B2 RuV was studied in DFT (PBEsol), where its density of states within about 0.2 eV of the Fermi level equals 1.533 states/eV per atom, its mean Fermi velocity equals 3.140 10⁵ m/s, its shear modulus (Hill average) equals 85.44 GPa, its Young's modulus (Hill average) equals 232.4 GPa, its elastic constant C11 equals 356.9 GPa and its elastic constant C12 equals 236.8 GPa.
Au2S [Pn-3m] (+2% biaxial strain in the (001) plane) was studied in DFT (PBEsol), where its energy relative to the unstrained cell equals 1.074 meV/atom and its mean in-plane stress, positive in tension equals 0.394 GPa.